Calculated properties

RPBE//rev-vdW-DF2 run on IrCl(CO)3* → Ir(CO)3* + Cl* on Ir(111) precovered with 15.5 Zn/nm², A = 1.03 nm² (remark: DFT didn't follow the whole path) finished: TS energy vs. gas-phase reactant = 0.10 eV
PBEsol on HSE06 geometries run on wurtzite GaN in P63mc, Be on Ga's site next to P on N's site, charge 0, spin 1/2, about Cs symmetry, nucleus: Ga with 3 N at 1.92 to 1.94 Å and 1 P at 2.24 Å, 2.24 Å from the atom with the most spin, mean of 2 alike (remark: the sign means little, as η is near 1) finished: ⁶⁹Ga quadrupole coupling constant = -6.08 MHz
RPBE on r2SCAN geometries run on tantalum hemicarbide in P-3m1, no. 164, substitutional iridium on the carbon site, chemical potentials bounded by the elemental phases or spontaneous vacancy formation, competing compounds not considered (remark: not checked against measurements) finished: solution energy of Ir under Ta-rich conditions, relative to bulk Ir = 4.27 eV, solution energy of Ir under C-rich conditions, relative to bulk Ir = 6.25 eV
HSE06 ΔSCF on r2SCAN+rVV10 geometries run on (101)-oriented α-cristobalite SiO2 with surface concentrations of 2.4 × 10¹⁴ OSi(CH3)3/cm² and 2.4 × 10¹⁴ OH/cm², N atom (in a molecule with no bond to the surface; bonded to N and C) of intact adsorbed benzotriazole, at a coverage of 0.61/nm² (remark: its lab check passed, but had no case like this; one of several forms of this termination) finished: N 1s binding energy (referenced to the vacuum level of the adsorbate-free surface, calibrated to one measured line) = 404.64 eV